{"formula": "orthorhombic WBO4", "sg": "No. 38", "xc": "r2SCAN meta-GGA", "heat of formation [eV atom⁻¹]": -2.25}
{"formula": "ZnInAlGeN4", "sg": "I-4", "xc": "r²SCANh", "heat of formation [eV atom⁻¹]": -0.59}
{"formula": "trigonal tin ditelluride", "sg": "No. 164", "xc": "optB86b-vdW", "heat of formation [eV atom⁻¹]": -0.13}
{"formula": "triclinic AlHg4Tl2Br4Cl5", "sg": "No. 1", "xc": "HSEsol", "heat of formation [eV atom⁻¹]": -0.93}